Simulation summary

We ran DFT-PBEsol on a 5-atom titanium nucleus on the surface of monolayer MoSe2 (prior to any reaction with the substrate) (remark: the same calculation in r2SCAN+rVV10 missed its lab check; rests on an intact structure that is metastable against reacting with the surface) and found that its heaped or upright minus flat-lying energy difference is 0.00 eV.